Within r2SCAN, Hᵢ diffusion in niobium disilicide (space group P6₂22, No. 180) (remark: not checked against measurements) is found to have a migration energy Em along [001] excluding zero-point energy of 0.44 eV and an energy barrier to diffusion along [001] with zero-point correction of 0.43 eV.